## CuAuAl2O4 in P-6m2
r2SCAN, averaged at 300 K, over all directions results
mean hole effective mass mh*: 0.83 mₑ

## BaBi3 in Pm-3m, (331) surface
DFT (r2SCAN) results
vacuum work function: 3.07 eV

## Hf2GaSb3 in P-4m2, (112) surface
r2SCAN+rVV10 results
E_surf: 1.29 J m-2

## Hf1 N3 Rb1 Ti1 in No. 63, neutral V_N, N-rich
DFT (r2SCAN) results
defect formation enthalpy ΔHf: 3.50 eV

## Al6 Ba5 O14 in No. 36
hybrid DFT (HSE06) results
theoretical energy band gap: 5.43 eV

## tetragonal YC₂, (001) facet
DFT (r2SCAN) results
E_surf: 1.16 J m-2

## MgTi3O6 in R-3
r2SCAN+U results
mean atomic volume: 10.9 Å^3/atom

## CaGeSe2 in Pm
r2SCAN+rVV10 results
shear elastic modulus: 23 GPa
elastic modulus: 59 GPa

## Bi2 La6 Ru1 in No. 189
r2SCAN+rVV10 results
formation energy from the elements: -0.68 eV/atom

## Hf27C18N9H in P3m1, no spin
DFT (r2SCAN) results
formation energy from the elements: -1.36 eV/atom

## CsCl-type LaIn
DFT (r2SCAN) results
bulk modulus B: 52 GPa

## Sb16 Si7 V1 Zn8 in No. 82, no spin
HSEsol results
mass per unit volume: 5.26 g/cc

## Ba2 N5 W2 in No. 12
DFT (r2SCAN) results
bulk modulus B: 104 GPa

## MgIn2GeN4 in I-42m, interstitial Au
DFT (r2SCAN) results
change in cell volume induced by one extra gold atom: 23.8 Å3
Au-induced change in net cell magnetic moment (one atom added): 0.00 μ_B

## La2 Rh1 Si1 in No. 38
DFT (r2SCAN) results
mean atomic volume: 25.1 Å^3/atom

## Ag1 Bi4 I1 Te6 in No. 156, no spin
r2SCAN+D4 results
mean atomic volume: 34.5 Å^3/atom

## Bi1 Ca1 O5 V1 in No. 61
r2SCAN+U results
bulk modulus B: 76 GPa

## Li1 N4 Re1 Sr2 in No. 11
DFT (r2SCAN) results
shear elastic modulus: 45 GPa
elastic modulus: 114 GPa

## Se4 Sn3 in No. 55, (100) facet
DFT (r2SCAN) results
E_surf: 0.10 J m-2

## As1 Nb1 Ti1 in No. 62, (101) facet
DFT (r2SCAN) results
E_surf: 1.81 J m-2

## Bi24 S48 Sb7 Zr1 in No. 1, (011) facet
r2SCAN+rVV10 results
E_surf: 0.40 J m-2

## Fe9 Ho1 Sc2 in No. 166, (10-11) facet
DFT (r2SCAN) results
vacuum work function: 3.34 eV

## Li4 Mg1 Sb2 in No. 166
r2SCAN+rVV10 results
theoretical energy band gap: 0.42 eV

## Ba1 Th31 in No. 221
DFT (r2SCAN) results
formation energy from the elements: 0.05 eV/atom